Computed values

## monoclinic hafnium oxide (P2_1/c), point defect Rh(Hf), charge +1, spin 1, about C1 symmetry, nucleus: O with 1 Rh at 1.90 Å and 2 Hf at 2.09 to 2.17 Å, 1.9 Å from the atom with the most spin
HSE06 hybrid DFT results
¹⁷O isotropic hyperfine coupling constant: -6.76 MHz
anisotropic part b of the ¹⁷O hyperfine interaction (A∥ = a_iso + 2b): -11.5 MHz
¹⁷O quadrupolar coupling constant CQ: -6.54 MHz
electric field gradient asymmetry parameter: 0.31
Voronoi atomic spin population ρ: 0.122 electrons
spin-up minus spin-down s occupation in the atom's PAW sphere: 0.002 electrons